DFT results

Calculations on the first intermediate of Ge-O bond rupture by H2O in Ge(OH)$_3$-OGe(OH)$_3$ (cluster representation of GeO$_2$) in aqueous solution (6 further explicit waters, in pure water, associative path; at this point: adduct) with B3LYP-D4/C-PCM yield a Ge-O distance (bond to the leaving group) of 1.805 Å. With B3LYP-D4/C-PCM, we obtain for the third intermediate in the aqueous cleavage of the Ge-O bond of Ge(OH)F2-OSiH3 (a cluster model of SiGe's oxide) by HCl (3 further explicit waters, etchant at 1 mol/L, its parts already together, associative path; at this point: adduct) a Ge-O distance (bond to the leaving group) of 2.042 Å, a Ge-Cl distance (new bond) of 2.272 Å and an angle between the new bond and the bond to the leaving group of 90 degrees.